DFT results

With r2SCAN+rVV10, we obtain for one Cr atom on a free-standing h-BN sheet, one layer thick, with a 21.8° grain boundary built from 5-7 dislocation cores with N-N bonds (remark: not checked against measurements; a trap on the path costs more to leave; from below, a trap on the path costs more to leave) a crossing barrier from the upper face to the lower face, with the landed adatom as initial state of 1.10 eV and an energy barrier for penetration through the sheet from below, measured from the landing site of 1.08 eV.
With scalar-relativistic r2SCAN, we obtain for an isolated pair of neutral Cu and Tc atoms (lowest electronic state found, spin-unrestricted) a S² expectation value at an internuclear distance of 2.2 Å of 12.04.
With HSE06-D3//r2SCAN+rVV10, we obtain for ZrCl4 on the bare (110) surface of rutile SnO2 (coverage 0.78 per nm², reacted: split into ZrCl3 (on O and Sn) and Cl (on Sn), 1 Zr-Cl bond opened) (remark: not checked against measurements; depends on the slab's thickness; other products may be lower) a reactive adsorption energy from the gas (negative if exothermic) of -4.45 eV.
With r2SCAN+rVV10, we obtain for α-cristobalite SiO2(101) with 4.9 Cl per nm² and adsorbed AlCl3 (non-dissociative adsorption, θ = 0.61 nm⁻²) (remark: not checked against measurements; counts from the monomer, though the vapour can be largely dimers) a ΔE_ads (negative means binding) of -0.61 eV.
Calculations on tetrakis(dimethylamido)hafnium adsorbed on a full inhibitor layer of butanal (bound by butanal → C4H7O* + ½ H2; 4.0 per nm²), less one molecule per cell, on clean W(110) surface (1.48 nm² supercell, gas pressure 10 Pa) with transition-state theory on rev-vdW-DF2//r2SCAN+rVV10 (remark: not checked against measurements; with estimated vibrations) yield a log10 θ_eq of the intact molecule at 250 °C, neglecting reactions of -7.1.
Calculations on hydrogen at an interstitial site (H_i) in GaN (N_defect = 1e20 cm^-3, charge state -1, free-carrier scattering omitted) with PBEsol (partly with r2SCAN force constants) + T-matrix and Boltzmann transport (remark: the same calculation in r2SCAN missed its lab check on dopants that give free carriers; the defect's scattering is probably a little low) yield an in-plane (⊥ c) lattice thermal conductivity at 300 K of 149 W/(m·K) and a κ_ph(300 K) along c of 153 W/(m·K).
With LAK on r2SCAN geometries, we obtain for GaN (P63mc) with Ge on 6.25% of the N sites (2.7×10²¹ cm⁻³) (periodic array of neutral dopants, at the undoped r2SCAN lattice, no spin-orbit coupling) (remark: not checked against measurements; the valence band edge is ill-defined) a calculated mean energy of the second-lowest minority-spin Ge p level in the gap (above the valence band edge) of 1.80 eV, a calculated bottom of the second-lowest minority-spin Ge p level in the gap (above the valence band edge) of 1.47 eV, a calculated top of the second-lowest minority-spin Ge p level in the gap (above the valence band edge) of 2.35 eV, a filling of the second-lowest minority-spin Ge p level in the gap of 31 % and a share on Ge of the second-lowest minority-spin Ge p level in the gap of 33 %.
With HSE06 ΔSCF on r2SCAN+rVV10 geometries, we obtain for a C atom (bonded to 3 H and C; one of 8 alike) of intact adsorbed Ti(OiPr)4 on hydroxyl-terminated α-Al2O3(0001) at a bridging OH coverage of 15.3 nm⁻² (coverage 0.73 × 10¹⁴ cm⁻²) (remark: its lab check passed, but had no case like this) a C 1s binding energy (referenced to the vacuum level of the adsorbate-free surface, calibrated to one measured line) of 289.43 eV.
With r2SCAN+rVV10, we obtain for SiMe3(NEt2) adsorbed on hydroxylated anatase TiO2(001), with 4.7 terminal OH per nm² (non-dissociative adsorption, θ = 0.78 nm⁻²) (remark: the real surface's reconstruction is left out; at best metastable, as a reacted form is lower in r2SCAN+rVV10) a surface distortion energy of 0.20 eV, a molecular deformation energy on adsorption of 0.19 eV, an interaction energy (E_int) of the distorted fragments, adsorbate and surface of -1.16 eV and a nonlocal dispersion contribution to the adsorption energy of -0.63 eV.
With LDA + Kubo-Greenwood on PBEsol geometries, we obtain for randomly placed H atoms on C sites in WC (P-6m2) (5.9 per 100 lattice sites, or 12% of the C sites, atoms at rest, averaged over directions) (remark: not checked against measurements; the extrapolation to zero broadening is over 20% unsure) a ρ_res of 111 μΩ cm and a ρ_res/c (c = defect concentration) of 19 μΩ cm per % of sites.
Calculations on a Si dangling bond (backed by two Si and one Ge, a model of the Pb1 centre) near the interface of SiO2 on Si0.75Ge0.25(001) strained to Si (1.0 Å into the Si0.75Ge0.25 from interface 1, total charge 0, reaction: Si• + H2O → Si-OH + H) with LC-ωPBE + transition-state theory with a kT/h prefactor (remark: one path at one site in one model; the released atom ends up bonded, not free; not checked against measurements) yield a log10(k_forward [s⁻¹]), ZPE included, at 125 °C of -10.7, a log10(k_forward [s⁻¹]), ZPE included, at 400 °C of -0.8, a log10 of the backward rate constant in s⁻¹, including ZPE correction, at 125 °C of -12.1 and a log10 of the backward rate constant in s⁻¹, including ZPE correction, at 400 °C of -1.6.
With PBE0-D3(BJ)//ωB97X-D3(BJ), we obtain for the reaction MnBr(CO)3(g) → MnBr(CO)2(g) + CO(g) (remark: not checked against measurements) a bond dissociation energy (BDE) at 0 K of 0.75 eV.
Calculations on one Sn atom on free-standing monolayer 1H-WS2 with one S vacancy in the upper face with r2SCAN+rVV10 (remark: not checked against measurements; assumes that the spin changes freely) yield a crossing barrier from the upper face to the lower face, with the landed adatom as initial state of 8.17 eV and an energy barrier for penetration through the sheet from below, measured from the landing site of 6.22 eV.
Calculations on an O atom (bonded to 1 In, 1 Ga and 1 Zn; 3.63 Å from the defect) at interstitial H (charge +1; as a hydroxyl; nearest metals Ga at 2.4 Å, Zn at 2.6 Å, Ga at 2.6 Å, Ga at 3.1 Å and Zn at 3.1 Å) in InGaZnO4 in the amorphous state with HSE06 on r2SCAN geometries (remark: such values missed their lab check; a learned potential made the glass) yield a nuclear quadrupole coupling constant C_Q of ¹⁷O of 5.08 MHz.
Calculations on [Al(H2O)6]^3+ + CH3O3S^- <=> [Al(CH3O3S)(H2O)5]^2+ + H2O (aqueous) (ligand, in any protonation state: methanesulfonate) with PBE0-D3(BJ)/SMD//B3LYP-D4 with 12 explicit outer waters (remark: the same calculation in ωB97M-V/SMD missed its lab check; the method's mean absolute error on like measurements is 2.2 log units) yield a binding constant expressed as log10 K at 25 °C of 1.1.
With r2SCAN ΔSCF on r2SCAN+rVV10 geometries, we obtain for a Cl atom (bonded to Hf, and to Mg of the surface; one of 4 alike) of intact adsorbed HfCl4 on bare MgO(100) (coverage 0.71 per nm²) (remark: its lab check passed, but had no case like this; a bond of the surface opens) a Cl 2p3/2 binding energy (referenced to the vacuum level of the adsorbate-free surface, calibrated to one measured line) of 203.54 eV.
Calculations on B on Si's site in 4H-SiC (P63mc) (4H polytype, charge 0, spin 1/2, on the hexagonal site of Si, about Cs symmetry, nucleus: Si with 4 C at 1.86 to 1.89 Å, 1.86 Å from the atom with the most spin) with DD-PBE0 on HSE06 geometries yield a Voronoi atomic spin population ρ of 0.006 electrons.
Calculations on Heusler AlNbRu2 with r2SCAN meta-GGA (remark: not checked against measurements; it has a gap in HSE06, so may be no metal) yield a square of the Drude plasma energy, (ħω_p)² of 0.744 eV².
Calculations on Hg7Rb2 (P-3m1, No. 164) (DFT-r2SCAN optimised crystal structure) with r2SCAN+SOC + Boltzmann transport with a constant relaxation time (remark: the same calculation in r2SCAN missed its lab check on Hall coefficients for a constant mean free path) yield an initial slope dρ_H/dB of the ordinary Hall resistivity for B ∥ a at 295 K (negative if electron-like) of -2.82 ×10⁻¹⁰ m³/C, a low-field ordinary Hall coefficient R_H at 295 K for B ∥ c of 5.94 ×10⁻¹⁰ m³/C and a low-field ordinary Hall constant at 295 K, averaged over field directions (positive if hole-like) of 0.103 ×10⁻¹⁰ m³/C.
With one-shot HSE06 on r2SCAN+rVV10 orbitals and geometries, we obtain for a freestanding Ga2O3 membrane with (-201) faces and 6 cation layers, taken from the β polymorph (C2/m) (12.2 × 3.0 × 5.8 Å cell setting, +2% equibiaxial strain, adsorbate-free) (remark: this method missed its lab check; the k-mesh can miss a band edge) an E_vac − E_VBM(bulk) averaged over both surfaces of 8.96 eV.
With ωB97M-V//ωB97X-D3(BJ), we obtain for gaseous AlMe3 (name: trimethylaluminium (TMA)) (remark: not checked against measurements; the ion is at best metastable) an adiabatic EA of -0.19 eV and a VDE of the anion of 0.49 eV.
Calculations on polar orthorhombic (Pca21) Hf0.25Zr0.75O2 with Ce on 6.25% of the cation sites (stress-free, one quasi-random Zr23Hf7Ce2O64 cell, uniform polarization reversal through the tetragonal structure) with r2SCAN meta-GGA (remark: not checked against measurements) yield a ferroelectric switching energy barrier of 40.1 meV per formula unit, an energy of the polarization-reversed state with respect to the starting state, for a fixed dopant arrangement of 2.5 meV per formula unit and a ferroelectric polarization P_s along c, half of the total reversal 2P_s of 49.3 μC cm⁻².
Calculations on the zinc–vacancy pair (ZnSi–VSi) in Si (charge -2, spin 1, about C3v symmetry, nucleus: Si with 3 Si at 2.33 to 2.36 Å and 1 Zn at 2.38 Å, 4.33 Å from the atom with the most spin, mean of 3 alike) with PBEsol on HSE06 geometries (remark: the isotropic part lacks core polarization) yield an isotropic hyperfine interaction with the ²⁹Si nucleus of -10.7 MHz and an A_dip(²⁹Si) (A∥ = A_iso + 2A_dip) of -2.50 MHz.
With HSE06 on r2SCAN geometries, we obtain for a Ga atom (bonded to 4 O; to 5 O without the defect; 2.24 Å from the defect) at an O vacancy holding one H (charge +1; as H on metal; the missing O was bonded to 1 In, 2 Ga and 1 Zn; nearest metals Ga at 2.0 Å, Ga at 2.2 Å, Zn at 2.2 Å, In at 2.6 Å and Ga at 2.9 Å) in non-crystalline In–Ga–Zn oxide with [In]:[Ga]:[Zn] = 2:3:1 (remark: such values missed their lab check; a learned potential made the glass; includes a lasting rearrangement of the glass; the sign means little, as η is near 1) a C_Q (e²qQ/h) of ⁷¹Ga of 16.0 MHz.